First-principles data

According to rev-vdW-DF2, SiF3 adsorbed on Si-terminated MnP-type RhSi(011) (axes b < a < c) precovered with 15.2 Si per nm² (1.58 nm² cell) has a net adsorbate charge (Bader partitioning of the electron density) of -0.28 e, a work function shift upon adsorption of 0.35 eV and a wavenumber of the stiffest harmonic adsorbate mode of 900 cm-1.

At the rev-vdW-DF2 level, Rh(Me-amd)(CO)2 adsorbed on Rh(111) precovered with 11.4 Al per nm² (1.57 nm² cell, Me-amd: N,N'-dimethylacetamidinate) (remark: the surface itself rearranges; the layer rearranges into a higher form than its reference, and a lower one may exist; an adsorbed state may be short-lived; it may split as it lands; the layer has a lower arrangement that the search missed; the search may have missed a lower arrangement of the layer) shows a net adsorbate charge (Bader partitioning of the electron density) of -3.30 e, a work function shift upon adsorption of -0.35 eV and a wavenumber of the stiffest harmonic adsorbate mode of 3015 cm-1.

According to rev-vdW-DF2, SiH2Cl2 on iPr-dad-precovered Co/Si-terminated CoSi(100) (0.6 iPr-dad/nm²) (1.56 nm² cell, iPr-dad: 1,4-diisopropyl-1,4-diazabutadiene) (remark: an adsorbed state may be short-lived) has a net adsorbate charge (Bader partitioning of the electron density) of -0.32 e, a work function shift upon adsorption of 0.36 eV and a wavenumber of the stiffest harmonic adsorbate mode of 2115 cm-1.

At the rev-vdW-DF2 level, CH2CHCH(CH2)O adsorbed on Ir(100) shows a net adsorbate charge (Bader partitioning of the electron density) of -0.56 e, a ΔΦ upon adsorption (1 adsorbate per 1.19 nm²) of -0.76 eV and a wavenumber of the stiffest harmonic adsorbate mode of 3113 cm-1.

At the rev-vdW-DF2 level, atomic H adsorbed on Ru/Si-terminated CsCl-type RuSi(110) precovered with 14.4 Si per nm² (slab cell with a surface area of 0.97 nm²) (remark: the surface itself rearranges) shows a net adsorbate charge (Bader partitioning of the electron density) of -0.63 e, a work function shift upon adsorption of 0.13 eV and a wavenumber of the stiffest harmonic adsorbate mode of 2023 cm-1.

At the r2SCAN+rVV10 level, WF6 on the (2×2) reconstruction of GaAs(100) with mixed As-S dimers on top (molecular adsorption, coverage 0.78 nm⁻²) (remark: the gap nearly closes, so it's sensitive to the cell and method) shows a Bader net charge on the adsorbed molecule or its fragments of -0.12 e and a vacuum energy level shift on adsorption of -0.07 eV.

At the r2SCAN+rVV10 level, W(CO)6 on unpassivated GaN(10-10) (molecular adsorption, coverage 1.01 nm⁻²) (remark: at best metastable, as a reacted form is lower in r2SCAN+rVV10) shows a Bader net charge on the adsorbed molecule or its fragments of -0.27 e and a vacuum energy level shift on adsorption of -0.32 eV.

At the rev-vdW-DF2 level, atomic Cl coadsorbed with a pre-existing CH3 adlayer (7.9 nm⁻²) on Si-terminated TaSi2(10-12) (slab cell with a surface area of 1.53 nm²) (remark: the surface itself rearranges; the layer has a lower arrangement that the search missed) shows a net adsorbate charge (Bader partitioning of the electron density) of -0.64 e, a work function shift upon adsorption of 0.07 eV and a wavenumber of the stiffest harmonic adsorbate mode of 238 cm-1.

According to r2SCAN+rVV10, RuO4 adsorbate on a hydroxylated In2O3(111) surface (bixbyite structure) with a bridging OH coverage of 3.4 per nm² (molecular adsorption, coverage 0.56 nm⁻²) has a Bader net charge on the adsorbed molecule or its fragments of -0.22 e and a vacuum energy level shift on adsorption of 0.26 eV.

At the rev-vdW-DF2 level, Ni(iPr-amd) adsorbed on Al-terminated NiAl(100) (iPr-amd: N,N'-diisopropylacetamidinate) shows a net adsorbate charge (Bader partitioning of the electron density) of -3.45 e, a ΔΦ upon adsorption (1 adsorbate per 1.49 nm²) of -0.63 eV and a wavenumber of the stiffest harmonic adsorbate mode of 3030 cm-1.

According to r2SCAN+rVV10, RuO4 adsorbed on Ge(100)-(2×1), with one OH and one H on each dimer, and every OH on the same side of the row (coverage 0.78 per nm², intact) (remark: the gap nearly closes, so it's sensitive to the cell and method; at best metastable, as a reacted form is lower in r2SCAN+rVV10) has a Bader net charge on the adsorbed molecule or its fragments of -0.31 e and a vacuum energy level shift on adsorption of 0.47 eV.

At the r2SCAN+rVV10 level, CF2 adsorption on Si(100)-2×1 with a single Br on each atom of every dimer (molecular adsorption, coverage 0.85 nm⁻²) (remark: at best metastable, as a reacted form is lower in r2SCAN+rVV10) shows a Bader net charge on the adsorbed molecule or its fragments of -0.01 e and a vacuum energy level shift on adsorption of -0.02 eV.

At the rev-vdW-DF2 level, atomic Br adsorbed on Al-terminated Al3Ti(110) precovered with 5.7 Al(CH3) per nm² (1.4 nm² cell) (remark: an adsorbed state may be short-lived; the layer has a lower arrangement that the search missed; the search may have missed a lower arrangement of the layer) shows a net adsorbate charge (Bader partitioning of the electron density) of -0.78 e, a work function shift upon adsorption of 0.17 eV and a wavenumber of the stiffest harmonic adsorbate mode of 135 cm-1.

According to rev-vdW-DF2, chd adsorbed on Mo(110) precovered with 2.3 (EtCp) per nm² (1.75 nm² cell, chd: 1,3-cyclohexadiene) has a net adsorbate charge (Bader partitioning of the electron density) of -0.95 e, a work function shift upon adsorption of 0.05 eV and a wavenumber of the stiffest harmonic adsorbate mode of 3107 cm-1.

At the rev-vdW-DF2 level, CH3 adsorbed on the Cl-precovered (6.6 nm⁻²), Al/Co-terminated CoAl(110) surface (slab cell with a surface area of 0.91 nm²) shows a net adsorbate charge (Bader partitioning of the electron density) of -0.49 e, a work function shift upon adsorption of -0.16 eV and a wavenumber of the stiffest harmonic adsorbate mode of 2993 cm-1.

According to rev-vdW-DF2, SiH2Cl on Si-terminated tetragonal WSi2(112) with 12.9 preadsorbed O atoms per nm² (slab cell with a surface area of 1.24 nm²) (remark: the surface itself rearranges; may include a further rebuilding of the surface) has a net adsorbate charge (Bader partitioning of the electron density) of -0.10 e, a work function shift upon adsorption of -0.06 eV and a wavenumber of the stiffest harmonic adsorbate mode of 2162 cm-1.

At the rev-vdW-DF2 level, Ru(C6H6)(chd) adsorbed on Al-terminated RuAl(100) precovered with 1.2 chd per nm² (1.61 nm² cell, chd: 1,3-cyclohexadiene) shows a net adsorbate charge (Bader partitioning of the electron density) of -0.07 e, a work function shift upon adsorption of -0.08 eV and a wavenumber of the stiffest harmonic adsorbate mode of 3092 cm-1.

At the rev-vdW-DF2 level, atomic Ir adsorbed on Al/Ir-terminated IrAl(110) precovered with 5.9 AlCl per nm² (slab cell with a surface area of 1.02 nm²) (remark: an adsorbed state may be short-lived) shows a net adsorbate charge (Bader partitioning of the electron density) of -2.35 e, a work function shift upon adsorption of -0.03 eV and a wavenumber of the stiffest harmonic adsorbate mode of 138 cm-1.

At the rev-vdW-DF2 level, Al(CH3)2Cl adsorbed on Al-terminated γ-TiAl(110) precovered with 4.4 N(CH3)2 per nm² (1.37 nm² cell) shows a net adsorbate charge (Bader partitioning of the electron density) of -0.02 e, a work function shift upon adsorption of 0.22 eV and a wavenumber of the stiffest harmonic adsorbate mode of 3018 cm-1.

According to r2SCAN+rVV10, RuCp2 adsorbed on bare TiN(111), ending in Ti (molecular adsorption, coverage 1.08 nm⁻²) (remark: partly dissociated, with a bond stretched by over 18%; may include a change of the slab's magnetic state; the slab's magnetism is unchecked; the slab's magnetism is probably much exaggerated; at best metastable, as a reacted form is lower in r2SCAN+rVV10) has a Bader net charge on the adsorbed molecule or its fragments of -3.41 e, a Δφ upon adsorption of -1.13 eV and an absolute Hirshfeld spin moment of the adsorbate of 0.06 μ_B.

At the rev-vdW-DF2 level, SiH2Cl adsorbed on the Si-terminated (111) face of C54-type TiSi2 after preadsorption of 15.4 F atoms per nm² (slab cell with a surface area of 1.36 nm²) (remark: the surface itself rearranges; the layer rearranges into a lower form than its reference; an adsorbed state may be short-lived; the layer has a lower arrangement that the search missed; may include a further rebuilding of the surface) shows a net adsorbate charge (Bader partitioning of the electron density) of 0.55 e, a work function shift upon adsorption of -0.61 eV and a wavenumber of the stiffest harmonic adsorbate mode of 2218 cm-1.

According to rev-vdW-DF2, Si2H6 adsorbed at 9.7 CO nm⁻² precoverage on the Si-terminated tetragonal MoSi2(112) surface (slab cell with a surface area of 1.24 nm²) (remark: the surface itself rearranges; the layer has a lower arrangement that the search missed; may include a further rebuilding of the surface) has a net adsorbate charge (Bader partitioning of the electron density) of 0.04 e, a work function shift upon adsorption of -0.44 eV and a wavenumber of the stiffest harmonic adsorbate mode of 2176 cm-1.

At the r2SCAN+rVV10 level, hydroxylated monoclinic HfO2(001) (7.6 bridging OH per nm²) with adsorbed N2 (molecular adsorption, coverage 0.95 nm⁻²) shows a Bader net charge on the adsorbed molecule or its fragments of -0.01 e and a vacuum energy level shift on adsorption of -0.12 eV.

At the r2SCAN+rVV10 level, WCl5 on unpassivated, bare Ta(110) (molecular adsorption, coverage 0.81 nm⁻²) (remark: at best metastable, as a reacted form is lower in r2SCAN+rVV10) shows a Bader net charge on the adsorbed molecule or its fragments of -2.66 e, a Δφ upon adsorption of 0.15 eV and an absolute Hirshfeld spin moment of the adsorbate of 0.00 μ_B.